At the GGA-PBE level, the (100) surface of lanthanum aluminate in I4/mcm, No. 140 (10.8 Å film) shows a CBM depth below vacuum of 2.4 eV. At the HSE06@PBE level, the (11-20) surface of lanthanum yttrium sulfide in P3m1, No. 156 (9.0 Å film) shows a CBM depth below vacuum of 2.1 eV. According to DFT-LDA, a freestanding sheet of Ti2N2ClBr in R3m, No. 160 (2 layers) (remark: doubtful) has a CBM depth below vacuum of 5.2 eV. At the r²SCAN level, the (010) surface of Cd4S2SeTe in Cm, No. 8 (10.7 Å film) shows a CBM depth below vacuum of 4.1 eV.